Crystal  Space group  Functional  Remark  Result
ScZrZn$_2$  P4/mmm, #123  r²SCAN  metallic, and in good metals electrons carry most of the heat  electronic thermal conductivity by Wiedemann Franz at 300 K 17 W/(m K); bulk over shear modulus 1.97; longitudinal sound speed 5.17 km/s; transverse sound speed 2.85 km/s; mean sound speed 3.17 km/s; Debye temperature 358 K; minimum lattice thermal conductivity 0.87 W/(m K)
PdRhO2  R-3m  r²SCAN  metallic, and in good metals electrons carry most of the heat  electronic thermal conductivity by Wiedemann Franz at 300 K 54 W/(m K); bulk over shear modulus 3.33; longitudinal sound speed 5.77 km/s; transverse sound speed 2.67 km/s; mean sound speed 3.01 km/s; Debye temperature 391 K; minimum lattice thermal conductivity 1.2 W/(m K)
Sc$_3$PtAl$_3$Ge$_2$  P-62m, #189  r²SCAN  metallic, and in good metals electrons carry most of the heat  electronic thermal conductivity by Wiedemann Franz at 300 K 12 W/(m K); bulk over shear modulus 1.55; longitudinal sound speed 6.00 km/s; transverse sound speed 3.54 km/s; mean sound speed 3.92 km/s; Debye temperature 449 K; minimum lattice thermal conductivity 1.1 W/(m K)
SrMgGaGe$_2$  I-4m2, #119  r²SCAN  metallic, and in good metals electrons carry most of the heat  electronic thermal conductivity by Wiedemann Franz at 300 K (PBEsol) 24 W/(m K); bulk over shear modulus 2.34; longitudinal sound speed 4.14 km/s; transverse sound speed 2.16 km/s; mean sound speed 2.42 km/s; Debye temperature 256 K; minimum lattice thermal conductivity 0.59 W/(m K)
Zr$_5$Si$_3$N  P6$_3$/mcm, #193  r²SCAN  metallic, and in good metals electrons carry most of the heat  electronic thermal conductivity by Wiedemann Franz at 300 K 10 W/(m K); bulk over shear modulus 1.45; longitudinal sound speed 7.08 km/s; transverse sound speed 4.24 km/s; mean sound speed 4.70 km/s; Debye temperature 544 K; minimum lattice thermal conductivity 1.3 W/(m K)
CaNiGe  P4/nmm, #129  r²SCAN  metallic, and in good metals electrons carry most of the heat  electronic thermal conductivity by Wiedemann Franz at 300 K 21 W/(m K); bulk over shear modulus 1.76; longitudinal sound speed 4.84 km/s; transverse sound speed 2.76 km/s; mean sound speed 3.06 km/s; Debye temperature 341 K; minimum lattice thermal conductivity 0.81 W/(m K)
Y11Ni4Al9  Cmmm  r²SCAN  metallic, and in good metals electrons carry most of the heat  electronic thermal conductivity by Wiedemann Franz at 300 K 13 W/(m K); bulk over shear modulus 1.74; longitudinal sound speed 5.29 km/s; transverse sound speed 3.02 km/s; mean sound speed 3.35 km/s; Debye temperature 358 K; minimum lattice thermal conductivity 0.81 W/(m K)
Nb$_2$VMo$_5$  I4/mmm, #139  r²SCAN  metallic, and in good metals electrons carry most of the heat  electronic thermal conductivity by Wiedemann Franz at 300 K 150 W/(m K); bulk over shear modulus 2.48; longitudinal sound speed 6.27 km/s; transverse sound speed 3.21 km/s; mean sound speed 3.60 km/s; Debye temperature 427 K; minimum lattice thermal conductivity 1.1 W/(m K)
B2 YIn  Pm-3m  r²SCAN  metallic, and in good metals electrons carry most of the heat  electronic thermal conductivity by Wiedemann Franz at 300 K 26 W/(m K); bulk over shear modulus 2.64; longitudinal sound speed 3.80 km/s; transverse sound speed 1.91 km/s; mean sound speed 2.14 km/s; Debye temperature 214 K; minimum lattice thermal conductivity 0.48 W/(m K)
PtSi$_2$  Fm-3m, #225  r²SCAN  metallic, and in good metals electrons carry most of the heat  electronic thermal conductivity by Wiedemann Franz at 300 K 34 W/(m K); bulk over shear modulus 7.55; longitudinal sound speed 4.77 km/s; transverse sound speed 1.60 km/s; mean sound speed 1.82 km/s; Debye temperature 215 K; minimum lattice thermal conductivity 0.70 W/(m K)
YSc$_4$Pd$_5$  P4/mmm, #123  r²SCAN  metallic, and in good metals electrons carry most of the heat  electronic thermal conductivity by Wiedemann Franz at 300 K 53 W/(m K); bulk over shear modulus 2.85; longitudinal sound speed 4.87 km/s; transverse sound speed 2.38 km/s; mean sound speed 2.67 km/s; Debye temperature 301 K; minimum lattice thermal conductivity 0.76 W/(m K)
alpha-zirconium monosilicide  -  r²SCAN  metallic, and in good metals electrons carry most of the heat  electronic thermal conductivity by Wiedemann Franz at 300 K 37 W/(m K); bulk over shear modulus 1.50; longitudinal sound speed 7.08 km/s; transverse sound speed 4.21 km/s; mean sound speed 4.66 km/s; Debye temperature 532 K; minimum lattice thermal conductivity 1.3 W/(m K)
LaRhP  I41md  r²SCAN  metallic, and in good metals electrons carry most of the heat  electronic thermal conductivity by Wiedemann Franz at 300 K 10 W/(m K); bulk over shear modulus 3.13; longitudinal sound speed 4.91 km/s; transverse sound speed 2.32 km/s; mean sound speed 2.61 km/s; Debye temperature 284 K; minimum lattice thermal conductivity 0.71 W/(m K)
BaCaPd$_2$Al$_4$  Amm2, #38  r²SCAN  metallic, and in good metals electrons carry most of the heat  electronic thermal conductivity by Wiedemann Franz at 300 K 29 W/(m K); bulk over shear modulus 1.71; longitudinal sound speed 4.62 km/s; transverse sound speed 2.65 km/s; mean sound speed 2.94 km/s; Debye temperature 309 K; minimum lattice thermal conductivity 0.69 W/(m K)
TiW$_3$  Fm-3m, #225  r²SCAN  metallic, and in good metals electrons carry most of the heat  electronic thermal conductivity by Wiedemann Franz at 300 K 97 W/(m K); bulk over shear modulus 2.94; longitudinal sound speed 4.92 km/s; transverse sound speed 2.38 km/s; mean sound speed 2.68 km/s; Debye temperature 318 K; minimum lattice thermal conductivity 0.86 W/(m K)
NbWMo$_2$  P4/mmm, #123  r²SCAN  metallic, and in good metals electrons carry most of the heat  electronic thermal conductivity by Wiedemann Franz at 300 K 180 W/(m K); bulk over shear modulus 2.23; longitudinal sound speed 5.89 km/s; transverse sound speed 3.12 km/s; mean sound speed 3.48 km/s; Debye temperature 410 K; minimum lattice thermal conductivity 1.1 W/(m K)
CaZn$_3$Ga  I4mm, #107  r²SCAN  metallic, and in good metals electrons carry most of the heat  electronic thermal conductivity by Wiedemann Franz at 300 K (PBEsol) 60 W/(m K); bulk over shear modulus 2.18; longitudinal sound speed 4.38 km/s; transverse sound speed 2.34 km/s; mean sound speed 2.61 km/s; Debye temperature 293 K; minimum lattice thermal conductivity 0.72 W/(m K)
hexagonal Laves phase VBe$_2$  -  r²SCAN  metallic, and in good metals electrons carry most of the heat  electronic thermal conductivity by Wiedemann Franz at 300 K 28 W/(m K); bulk over shear modulus 1.15; longitudinal sound speed 9.21 km/s; transverse sound speed 5.85 km/s; mean sound speed 6.44 km/s; Debye temperature 899 K; minimum lattice thermal conductivity 2.6 W/(m K)
V4BC2  Cmcm  r²SCAN  metallic, and in good metals electrons carry most of the heat  electronic thermal conductivity by Wiedemann Franz at 300 K 11 W/(m K); bulk over shear modulus 1.68; longitudinal sound speed 9.25 km/s; transverse sound speed 5.33 km/s; mean sound speed 5.92 km/s; Debye temperature 823 K; minimum lattice thermal conductivity 2.4 W/(m K)
Sc3CoAl3Si2  P-62m  r²SCAN  metallic, and in good metals electrons carry most of the heat  electronic thermal conductivity by Wiedemann Franz at 300 K 24 W/(m K); bulk over shear modulus 1.25; longitudinal sound speed 7.99 km/s; transverse sound speed 4.97 km/s; mean sound speed 5.48 km/s; Debye temperature 642 K; minimum lattice thermal conductivity 1.5 W/(m K)
TaMoSi  P-62m, #189  r²SCAN  metallic, and in good metals electrons carry most of the heat  electronic thermal conductivity by Wiedemann Franz at 300 K 13 W/(m K); bulk over shear modulus 1.86; longitudinal sound speed 6.15 km/s; transverse sound speed 3.45 km/s; mean sound speed 3.83 km/s; Debye temperature 461 K; minimum lattice thermal conductivity 1.2 W/(m K)
Zr$_4$TiAg  P4/mmm, #123  r²SCAN  metallic, and in good metals electrons carry most of the heat  electronic thermal conductivity by Wiedemann Franz at 300 K (PBEsol) 8.2 W/(m K); bulk over shear modulus 2.92; longitudinal sound speed 4.60 km/s; transverse sound speed 2.23 km/s; mean sound speed 2.51 km/s; Debye temperature 269 K; minimum lattice thermal conductivity 0.65 W/(m K)
Ru$_2$RhAl$_3$  P4/mmm, #123  r²SCAN  metallic, and in good metals electrons carry most of the heat  electronic thermal conductivity by Wiedemann Franz at 300 K 87 W/(m K); bulk over shear modulus 1.82; longitudinal sound speed 6.86 km/s; transverse sound speed 3.86 km/s; mean sound speed 4.30 km/s; Debye temperature 541 K; minimum lattice thermal conductivity 1.5 W/(m K)
Rh$_3$Te$_8$  R-3, #148  r²SCAN+rVV10  metallic, and in good metals electrons carry most of the heat  electronic thermal conductivity by Wiedemann Franz at 300 K (r2SCAN) 12 W/(m K); bulk over shear modulus 1.44; longitudinal sound speed 4.11 km/s; transverse sound speed 2.47 km/s; mean sound speed 2.73 km/s; Debye temperature 280 K; minimum lattice thermal conductivity 0.60 W/(m K)
Zr$_2$InC MAX phase  P6$_3$/mmc, #194  r²SCAN  metallic, and in good metals electrons carry most of the heat  electronic thermal conductivity by Wiedemann Franz at 300 K 48 W/(m K); bulk over shear modulus 1.43; longitudinal sound speed 5.93 km/s; transverse sound speed 3.57 km/s; mean sound speed 3.95 km/s; Debye temperature 445 K; minimum lattice thermal conductivity 1.0 W/(m K)
FeCuSb  P4/nmm, #129  r²SCAN  metallic, and in good metals electrons carry most of the heat  electronic thermal conductivity by Wiedemann Franz at 300 K (PBEsol) 35 W/(m K); bulk over shear modulus 2.31; longitudinal sound speed 4.47 km/s; transverse sound speed 2.34 km/s; mean sound speed 2.62 km/s; Debye temperature 310 K; minimum lattice thermal conductivity 0.80 W/(m K)
IrPd$_3$Zn$_4$  P4/mmm, #123  r²SCAN  metallic, and in good metals electrons carry most of the heat  electronic thermal conductivity by Wiedemann Franz at 300 K 110 W/(m K); bulk over shear modulus 3.51; longitudinal sound speed 4.56 km/s; transverse sound speed 2.07 km/s; mean sound speed 2.34 km/s; Debye temperature 290 K; minimum lattice thermal conductivity 0.84 W/(m K)
ScRhPtAu  Pmmm  r²SCAN  metallic, and in good metals electrons carry most of the heat  electronic thermal conductivity by Wiedemann Franz at 300 K 34 W/(m K); bulk over shear modulus 2.29; longitudinal sound speed 4.61 km/s; transverse sound speed 2.42 km/s; mean sound speed 2.71 km/s; Debye temperature 320 K; minimum lattice thermal conductivity 0.83 W/(m K)
HfNbAg  P4/nmm, #129  r²SCAN  metallic, and in good metals electrons carry most of the heat  electronic thermal conductivity by Wiedemann Franz at 300 K 28 W/(m K); bulk over shear modulus 2.57; longitudinal sound speed 4.34 km/s; transverse sound speed 2.20 km/s; mean sound speed 2.46 km/s; Debye temperature 275 K; minimum lattice thermal conductivity 0.69 W/(m K)
Ho2Mo2C3  C2/m  r²SCAN  metallic, and in good metals electrons carry most of the heat  electronic thermal conductivity by Wiedemann Franz at 300 K 11 W/(m K); bulk over shear modulus 1.55; longitudinal sound speed 5.90 km/s; transverse sound speed 3.47 km/s; mean sound speed 3.85 km/s; Debye temperature 469 K; minimum lattice thermal conductivity 1.2 W/(m K)
Zr$_3$C$_2$N  P-3m1, #164  r²SCAN  metallic, and in good metals electrons carry most of the heat  electronic thermal conductivity by Wiedemann Franz at 300 K 60 W/(m K); bulk over shear modulus 1.32; longitudinal sound speed 8.45 km/s; transverse sound speed 5.18 km/s; mean sound speed 5.72 km/s; Debye temperature 729 K; minimum lattice thermal conductivity 1.9 W/(m K)
La$_2$NiRh$_3$  R-3m, #166  r²SCAN  metallic, and in good metals electrons carry most of the heat  electronic thermal conductivity by Wiedemann Franz at 300 K 23 W/(m K); bulk over shear modulus 3.44; longitudinal sound speed 4.38 km/s; transverse sound speed 2.00 km/s; mean sound speed 2.26 km/s; Debye temperature 256 K; minimum lattice thermal conductivity 0.68 W/(m K)